Computed values

[r2SCAN meta-GGA] cubic intermetallic FeZn7 [Fm-3m, cubic], elements: metals: E_form of the lowest-energy stoichiometric antisite pair = 0.31 eV
[r²SCAN+rVV10] rhombohedral thallium lanthanum telluride (TlLaTe2) [R-3m, rhombohedral], elements: metals: E_form of the lowest-energy stoichiometric antisite pair = 0.96 eV
[r2SCAN meta-GGA] hexagonal intermetallic Lu3Y [P6_3/mmc, hexagonal]: E_form of the lowest-energy stoichiometric antisite pair = 0.01 eV
[r2SCAN meta-GGA] orthorhombic intermetallic LiIr3 [Imm2, orthorhombic]: E_form of the lowest-energy stoichiometric antisite pair = 1.29 eV
[r2SCAN meta-GGA] Rh6Al19 [C2/m] (remark: another defect is cheaper): E_form of the lowest-energy stoichiometric antisite pair = 0.91 eV
[r2SCAN meta-GGA] trigonal Bi1 Sb2 Te3 [P-3m1, trigonal]: E_form of the lowest-energy stoichiometric antisite pair = -0.02 eV
[r²SCAN+rVV10] La2SnTe [C2/c]: E_form of the lowest-energy stoichiometric antisite pair = 0.15 eV
[r2SCAN meta-GGA] cubic intermetallic La3Al [Pm-3m, cubic]: E_form of the lowest-energy stoichiometric antisite pair = 1.04 eV
[r²SCAN+rVV10] orthorhombic strontium tin selenide (Sr2SnSe4) [Ama2, orthorhombic]: E_form of the lowest-energy stoichiometric antisite pair = 2.17 eV
[r2SCAN meta-GGA] PrThCo4 [R3m], elements: metals: E_form of the lowest-energy stoichiometric antisite pair = -0.17 eV
[r2SCAN meta-GGA] trigonal intermetallic FeCo4Al [P3m1, trigonal], elements: metals: E_form of the lowest-energy stoichiometric antisite pair = -0.14 eV
[r2SCAN meta-GGA] tetragonal potassium magnesium antimonide (KMgSb) [P4/nmm, tetragonal]: E_form of the lowest-energy stoichiometric antisite pair = 3.05 eV